Computed values

With r²SCAN, we obtain for Cu_Hg in Cd2HgS3 in P1, triclinic (1 out of 6) a M_tot per cell of 0.954 μB and a largest atomic spin magnetic moment of 0.328 μB. Calculations on Sn_Al (site 2 of 2) in KAlS2 in C2, monoclinic (1 out of 8) with LDA yield a M_tot per cell of 1 μB and a largest atomic spin magnetic moment of 0.159 μB. With HSE12, we obtain for C_O in inverse spinel iron(II,III) oxide (1 out of 16) a M_tot per cell of 52 μB and a largest atomic spin magnetic moment of 4.240 μB. Calculations on a neutral Pb-on-Te antisite in Pb4SSe2Te in P2/m (32-atom cell) with LDA yield a M_tot per cell of 0.000 μB and a largest atomic spin magnetic moment of 0.000 μB. With mBEEF, we obtain for Mg_Si in zircon (ZrSiO4) (1 out of 6) a M_tot per cell of 1.999 μB and a largest atomic spin magnetic moment of 0.319 μB. Calculations on O_Cl (6-fold site) in Tl5Cl3Br2 in C2/m, monoclinic (O doping level: 16.7%) with TM yield a M_tot per cell of 0.997 μB and a largest atomic spin magnetic moment of 0.380 μB. Calculations on Se substituting for Br (4-fold site) in RbCu2Br3 in Cmcm (1 in 12) with SOGGA yield a M_tot per cell of 0.999 μB and a largest atomic spin magnetic moment of 0.139 μB. With r2SCAN+D3(BJ), we obtain for Ti_Zr in Zr2Br5Cl in Amm2, orthorhombic (1 out of 8) a M_tot per cell of 1.947 μB and a largest atomic spin magnetic moment of 1.295 μB.